At the PBEsol0 level, Ag₈O₃S (space group P-42m) shows a calculated minimum direct energy gap of 2.123 eV.

According to revTPSS, Ba₂CuO₂Br (space group R-3m) (remark: doubtful: it includes the strain energy of another functional's geometry) has a formation energy from the elements of -2.00 eV/atom.

At the GGA-PBE level, Ba₃TaTi₂O₉ (space group P4/mmm) (uniaxial [110] strain of +3%, laterally clamped) shows a ⟨dNN⟩ of 2.187 Å, a shortest bond length from Ti to its first coordination sphere of 1.970 Å and a distance from Ti to its farthest first-shell neighbor of 2.176 Å.

According to MS2, WTiAl₁₀ (space group P312) (ε_[0001] = -3%, uniaxial) has a calculated energy gap of 0.00 eV.

At the DFT-LDA level, Mg3PbO4 (space group I4mm) shows a hole eff. mass (directional harmonic avg.) of 1.373 m_0.

At the PW91 level, Al₄AsPSb₂ (space group P1) shows an electron effective mass of 0.18 m_0.

At the r²SCAN level, W₂MoO₉ (space group Cmmm) (remark: doubtful) shows a hole eff. mass (directional harmonic avg.) of 1.847 m_0.

According to GGA-PBE, ZrTi2Mo2N5 (space group C2/m) has a DOS near EF (about ±0.2 eV) of 0.467 states/eV per atom.

At the DFT-LDA level, MoAg (space group Cmmm) (ε_[001] = +2%, uniaxial) (remark: without LO-TO splitting) shows a highest optical phonon frequency at Γ of 213 cm-1.

According to PET-OMat-S (machine-learned potential), Fe3Co3Pb2C2 (space group P-4m2) has a formation energy from the elements of 0.26 eV/atom.

According to PET-OMat-S (machine-learned potential), TiMoN2 (space group P-6) (-1% uniaxial strain along [1-100]) has an average volume per atom of 10.5 Å3/atom.

According to DFT-LDA, TiWO₅ (space group Amm2) (ε_[010] = +0.8%, uniaxial) has a lattice parameter a of 3.741 Å, a b-axis length of 3.810 Å, a c lattice constant of 12.50 Å, a crystallographic density Dx of 5.809 g cm⁻³, a ⟨dNN⟩ of 1.878 Å and a shortest bond length from W to its first coordination sphere of 1.813 Å.

According to GGA-PBE, In₂AlP₂As (space group P3m1) ((0001) in-plane biaxial strain of +1.5%) has an electron effective mass of 0.06 m_0.

At the GGA-PBEsol level, Ge₄S₄SeTe₃ (space group R3m) shows a crystallographic density Dx of 5.236 g cm⁻³, a ⟨dNN⟩ of 2.541 Å, a lattice parameter a of 7.142 Å, a c lattice constant of 18.97 Å and an avg. 1NN shell distance (Ge site) of 2.571 Å.

At the HSE06@PBE level, cesium hexaiodostannate(IV) double perovskite (uniaxial [111] strain of +2%, laterally clamped) shows a calculated minimum direct energy gap of 1.018 eV.

At the GGA-PBEsol level, ordered GaAs₀.₆Sb₀.₄ (space group R3m) ((0001) in-plane biaxial strain of +0.5%) shows a calculated energy gap of 0.00 eV. When GaAs0.6Sb0.4 (alloy, F-43m) is measured, the band gap is 0.95 eV (298 K, E0 transition; flash-evaporated films and bulk samples, optical measurement).